Within DFT-HSE06, Cs4H3F in I4/mmm is found to have a lowest zone-centre optic mode frequency (negative when imaginary) of 38.49 cm^-1.

rock-salt indium nitride (+1% axial strain in the [111] direction) was studied in DFT-PBEsol, where its lowest zone-centre optic mode frequency (negative when imaginary) equals 270.2 cm^-1.

orthorhombic SnPb₃C₂Ge₂ in Pmm2 was studied in DFT-r2SCAN, where its lowest zone-centre optic mode frequency (negative when imaginary) equals 31.03 cm^-1.

cubic CuGa₇ in Fm3̄m was studied in HSE12, where its lowest zone-centre optic mode frequency (negative when imaginary) equals 11.98 cm^-1.

trigonal LaScNi₂Sn₂ in P3̄m1 (at 3 GPa) was studied in DFT-r2SCAN, where its lowest zone-centre optic mode frequency (negative when imaginary) equals 95.41 cm^-1.

orthorhombic BaSiN₂ in Cmce was studied in DFT-PBEsol, where its lowest zone-centre optic mode frequency (negative when imaginary) equals 73.75 cm^-1, its directionally averaged lattice thermal conductivity κ_L at 300 K equals 6.603 W m-1 K-1 and its κ_l,avg (300 K, no isotope scattering) equals 6.641 W m-1 K-1.

Within DFT-PBEsol, tetragonal ordered Hf₀.₅Zr₀.₅VGe in I4mm is found to have a lowest zone-centre optic mode frequency (negative when imaginary) of 115.0 cm^-1.

Within optPBE-vdW, Sc3AgGa2 in P4/mmm is found to have a lowest zone-centre optic mode frequency (negative when imaginary) of 82.07 cm^-1.